DFT results

Crystal & Symmetry & Theory & Formation energy [eV/atom] \\
\hline
CaAl3(NO2)F12 & C2/m, no. 12 & r2SCAN+rVV10 & -3.23 \\